Computed values

formula & space group & system & theory & electron effective mass [electron masses] & experiment \\
\hline
barium titanate & No. 38 & - & PBE & 0.74 & BaTiO3 (P4mm): electron mass = 6.5 m_e (n-type) \\
CdHgPCl & Pmm2 & -2.4% biaxial strain in the (010) plane & PBE+D3(BJ) & 0.16 & - \\
CdHg4ZnS6 & Cm & - & r²SCAN & 0.06 & - \\
H$_4$AsF & No. 186 & - & PBE & 0.60 & - \\